[DFT-r2SCAN] monoclinic LiBeBO3 [Cc, No. 9]: formation energy = -2.68 eV per atom
[PBEsol+U+V (U and V by linear response)] triclinic Na3VNF5 [P-1, No. 2], element: V: largest moment of an atom by PBEsol+U+V = 1.83 μB
[DFT-HSE06] cubic In3NbTe4 [I-43m, No. 217]: formation energy = -0.27 eV per atom
[DFT-HSE06] Ba2MgF6 [P-3m1]: volume = 14.4 Å³ per atom
[DFT-r2SCAN] monoclinic Zr2Ni7 [C2/m, No. 12]: density = 8.67 g/cm³, energy above competing phases = -6 meV/atom, cohesive energy = 5.29 eV/atom, states at Fermi level = 0.79 per eV per atom
[r2SCAN+rVV10] trigonal Zr2IBr3 [P3m1, No. 156]: net magnetic moment = 0.00 μB per atom
[r2SCAN+rVV10] triclinic Ba5(Se3)(HF2)2F6 [P1, No. 1]: calculated band gap = 1.55 eV
[DFT-HSE06] tetragonal RaGa2Cl8 [P422, No. 89]: calculated band gap = 5.27 eV
[DFT-PBE] tetragonal Ni2CoGa [I4/mmm, No. 139]: largest atomic moment = 1.41 μB, magnetisation = 0.52 T, size of the spin polarisation at Fermi level = 39 %, lead of parallel spins over the best other order = 63 meV per magnetic atom
[DFT-r2SCAN] Rb5IO6 [Cm]: volume = 19.6 Å³ per atom
[DFT-r2SCAN] cubic K2CuMoF6 [Fm-3m, No. 225]: net magnetic moment = 0.00 μB per atom
[DFT-r2SCAN] trigonal CaMg2P2 [P-3m1, No. 164]: density = 2.32 g/cm³, energy above competing phases = -109 meV/atom, cohesive energy = 3.60 eV/atom